Simulation summary

## PrCoGe3(100) surface [I4mm], thickness t = 4.2 Å
PBEsol+SOC results
remark: doubtful
electronic DOS in a window of about ±0.2 eV centered on the Fermi energy: 1.815 states/eV per atom
highest spin moment of any atom: 1.946 μB
largest single-atom μ_orb (magnitude): 1.486 μB